Bi1 Ge1 Sb1 Te4, freestanding sheet by hybrid DFT (HSE06) => calculated bandgap 0.55 eV